{"formula": "Ta3WNi4B4", "sg": "Pmm2", "xc": "r2SCAN meta-GGA", "ρ_calc [g/cm³]": 12.85, "decomposition energy (negative if stable) [meV per atom]": 51, "cohesion energy [eV per atom]": 6.82, "Fermi-level density of states [per eV per atom]": 0.25}
{"formula": "Pb3As2", "sg": "R-3m", "xc": "vdW-DF3-opt2", "ρ_calc [g/cm³]": 8.80, "decomposition energy (negative if stable) [meV per atom]": -15, "Fermi-level density of states [per eV per atom]": 0.21}
{"formula": "Ta2CoNi4", "sg": "C2/m", "xc": "r2SCAN meta-GGA", "ρ_calc [g/cm³]": 12.51, "decomposition energy (negative if stable) [meV per atom]": 38, "cohesion energy [eV per atom]": 5.87, "Fermi-level density of states [per eV per atom]": 0.31}
{"formula": "LiBa2SrGaP2H2S", "sg": "Pmm2", "xc": "SCAN", "ρ_calc [g/cm³]": 4.27}
{"formula": "SrPd2Al2", "sg": "I4/mmm", "xc": "r2SCAN meta-GGA", "ρ_calc [g/cm³]": 5.72, "decomposition energy (negative if stable) [meV per atom]": 58, "cohesion energy [eV per atom]": 4.16, "Fermi-level density of states [per eV per atom]": 0.51}
{"formula": "Mn7FeNO17", "sg": "P1", "xc": "r2SCAN+U", "ρ_calc [g/cm³]": 4.37, "decomposition energy (negative if stable) [meV per atom]": 28}
{"formula": "cubic antiperovskite Ca3GeO", "sg": "Pm-3m", "xc": "r2SCAN+rVV10", "ρ_calc [g/cm³]": 3.37, "decomposition energy (negative if stable) [meV per atom]": -25, "cohesion energy [eV per atom]": 4.49}
{"formula": "TiRu2Te", "sg": "Fm-3m", "xc": "r2SCAN meta-GGA", "ρ_calc [g/cm³]": 9.88, "cohesion energy [eV per atom]": 5.04, "Fermi-level density of states [per eV per atom]": 0.363}
{"formula": "Zn2SnS4", "sg": "I-4", "xc": "r2SCAN meta-GGA", "ρ_calc [g/cm³]": 4.00, "cohesion energy [eV per atom]": 3.30}
{"formula": "KGaTe2", "sg": "C2/c", "xc": "vdW-DF-cx", "ρ_calc [g/cm³]": 4.30, "decomposition energy (negative if stable) [meV per atom]": 24}
{"formula": "La4BiO4I", "sg": "Cmmm", "xc": "r2SCAN meta-GGA", "ρ_calc [g/cm³]": 6.86, "decomposition energy (negative if stable) [meV per atom]": -54, "cohesion energy [eV per atom]": 6.16}
{"formula": "rock-salt YP", "sg": "Fm-3m", "measured": "density = 4.32 g/cm³ (X-ray), cohesive energy = 1051 kJ/mol, or 5.446 eV per atom (heats of formation)", "xc": "r2SCAN meta-GGA", "ρ_calc [g/cm³]": 4.34, "decomposition energy (negative if stable) [meV per atom]": -271, "cohesion energy [eV per atom]": 5.64, "Fermi-level density of states [per eV per atom]": 0.07}